Q: What does TM give for Cd2AgZr [P4/mmm] (on the lattice of ZrAgIn2)?
A: The density of states within about 0.2 eV of the Fermi level is 1.006 states/eV per atom and the mean Fermi velocity is 3.468 10⁵ m/s.

Q: What does HSE give for Ru3ZnGa2 [P4/mmm]?
A: The formation energy is -0.23 eV per atom.

Q: What does vdW-DF2 give for Y4N3 [I4/mmm]?
A: The volume is 17.9 Å³ per atom.

Task: estimate the DFT-LDA result for Ga2S2Te [Cc] (-3% uniaxial strain along [100]).
Answer: volume 24.0 Å³ per atom